Computed values

| Crystal | Method | Remark | Result |
|---|---|---|---|
| amorphous As27Si18S55 | a learned potential | - | density (d) 2.386 g/cm3; number density of atoms 33.49 atoms/nm³; MCN 2.64 |
| melt-quenched amorphous Si–O–N (39.4 at.% Si, 24.2 at.% O and 36.4 at.% N) | r2SCAN+rVV10 | a learned potential made the glass | mass per unit volume 2.769 g/cm3; Young's modulus E 178 GPa; cation coordination number (mean) 4.00; mean nearest-neighbour bond distance 1.706 Å; per-atom formation energy -1.70 eV/atom |